Simulation summary

Task: estimate the r²SCAN result for AcLa7 (space group Fm-3m, #225).
Answer: ΔH_mix from the Fm-3m end members Ac and La 4.591 meV/atom, polycrystalline Poisson's ratio ν (Hill average) 0.284, longitudinal wave speed c_L in a polycrystal 2.421 km s⁻¹, speed of sound (shear waves, polycrystal) 1.330 km s⁻¹ and elastic Debye temperature θ_D 131.5 K

Task: estimate the r²SCAN result for a Li-on-Ga substitution (Li_Ga) in GaSiZr4 (space group I422, #97) (1-in-4 replacement).
Answer: lattice constant a 6.647 Å, length of lattice vector c 5.405 Å, mean dopant–neighbour distance over the 10 closest atoms 2.843 Å and change in average atomic volume 0.144 %

Q: What does HSE06 give for the (1 0 0) facet of GeO2 (space group C2/m, #12) (slab thickness = 13.7 Å)?
A: The mean nearest-neighbour distance is 1.856 Å, the separation of the film's two opposite outermost atomic planes is 13.10 Å and the shortest nearest-neighbor distance is 1.801 Å.

Task: estimate the HSE06 result for a (100)-oriented film of BaFeSi3 (~8 Å thick, indexed on the ordered crystal's axes) (remark: doubtful).
Answer: vacuum work function 3.2 eV